{"compound": "(001) slab of HfO₂ in the polar orthorhombic Pca2_1 phase between the NiO₂ faces of shorted LaNiO₃(001) electrodes", "system": "8 cation monolayers, strained cubic perovskite LaNiO₃ fitted to the film, sharp single-domain model, polarization zero in cubic fluorite", "method": "LDA on r2SCAN+rVV10 geometries", "remark": "not checked against measurements; the electrode is strained by up to 6.6%; an electrode reconstructed; sensitive to spin; a band edge is near the Fermi level in r2SCAN+rVV10, so carriers may spill into the film", "internal electric field along the film normal (positive along the polarization) [MV/cm]": 0.0}
{"compound": "gallium nitride (GaN)", "space_group": "P6₃mc", "system": "ordered alloy with Sc on 1 of 4 Ga sites, wurtzite, charge-neutral Ga₃ScN₄ cell, space group P3m1, Sc occupying entire (0001) planes, (101̄0)[1̄21̄0] shear with all other stress components relaxed", "method": "DFT (r2SCAN)", "remark": "a metastable form, as the cell has a lower one with no load", "strain perpendicular to the slip plane at a shear strain of 1.4% [%]": 0.0, "strain perpendicular to the slip plane at a shear strain of 3.5% [%]": 0.1, "strain perpendicular to the slip plane at a shear strain of 7% [%]": 0.5, "strain perpendicular to the slip plane at a shear strain of 10.5% [%]": 0.9, "strain perpendicular to the slip plane at a shear strain of 14% [%]": 1.6, "strain perpendicular to the slip plane at a shear strain of 17.5% [%]": 2.3}